GGA-PBEsol gives Cd₂Zn₂SeTe₃ (No. 160) (remark: doubtful: it includes the strain energy of another functional's geometry) a formation energy of -0.41 eV per atom. GGA-PBE predicts that Pb₃HfTi₂O₉ (No. 99) (remark: doubtful: it includes the strain energy of another functional's geometry) has a formation energy of -2.37 eV per atom. PET-OMat-S+D3(BJ) (machine-learned potential) gives germanium nitride (No. 220) a shear modulus (Hill average) of 96.62 GPa, a Young's modulus (Hill average) of 247.2 GPa, an elastic constant C11 of 259.7 GPa, an elastic constant C12 of 150.0 GPa and an elastic constant C44 of 141.2 GPa. Experiment gives Ge3N4 (γ, spinel, Fd-3m) a shear modulus of 141 GPa (nanoindentation). r²SCAN gives GaAl₂P₂As (No. 44) a volume of 21.2 Å³ per atom. PBE+D3(BJ) gives InGa₃Se₃S (No. 156) (at 4 GPa) a volume of 22.5 Å³ per atom. r²SCAN predicts that LiPbP (No. 131) has a lowest optical phonon at the zone centre (negative if imaginary) of -126.5 cm⁻¹. DFT-LDA gives In₄GaP₅ (No. 44) (-2.4% uniaxial strain along [001]) a calculated band gap of 0.65 eV. Experiment gives unstrained Ga0.2In0.8P (alloy, F-43m) a band gap of 1.54 eV (single crystal, 300 K, direct, absorption). PET-MAD-S 1.6 (machine-learned potential) gives BaSrF₂Cl₂ (No. 74) (-0.5% uniaxial strain along [010]) a volume of 21.7 Å³ per atom. PBE+U predicts that rhombohedral bismuth ferrite has a largest spin moment on one atom of 4.220 μB. In the lab, BiFeO3 (R3c) shows an ordered moment of 3.8 μB (for Fe, approximate). r2SCANh predicts that zincochromite (zinc chromite) (-2.4% biaxial strain in the (001) plane) (remark: not the ground state; doubtful: it includes the strain energy of another functional's geometry) has an energy relative to the unstrained cell of 12.41 meV/atom. GW (G₀W₀@PBE) gives titanium dioxide (No. 137) (on the lattice of HfO2) a calculated smallest direct gap of 3.209 eV. In the lab, unstrained TiO2 (anatase, I41/amd) shows a smallest direct gap of 3.5 eV. r²SCAN gives CaHfH₆ (No. 12) a calculated band gap of 0.18 eV. GGA-PBEsol gives Sr₂SbNbO₆ (No. 25) a density of states within about 0.2 eV of the Fermi level of 0.293 states/eV per atom. PET-OMat-S (machine-learned potential) gives CrMoN₂ (No. 156) (remark: without LO-TO splitting) a highest zone-center phonon of 678 cm⁻¹. revPBE gives YScInN₃ (No. 107) a formation energy of -1.12 eV per atom. RPBE+D3 gives In₄SbAs₃ (No. 156) a calculated band gap of 0.00 eV.